r2SCAN + dilute-defect thermodynamics gives RhSi (No. 62) (off-stoichiometric, +0.2 at.% Rh) (remark: this method missed its lab check on diffusion in compounds; a lower path may exist) a Q_eff for Rh vacancy-mediated diffusion, ∥ b, 300 °C (E_f + Em) of 6.60 eV, a total effective activation energy Qb for diffusion parallel to the b axis by the Rh antisite/vacancy defect pair at 300 °C, sum of formation and migration terms of 0.83 eV, a total effective activation energy Qb for diffusion parallel to the b axis by the Si antisite/vacancy defect pair at 300 °C, sum of formation and migration terms of 12.13 eV and an effective activation energy for divacancy-mediated diffusion along the b axis at 300 °C (formation + migration) of 4.96 eV.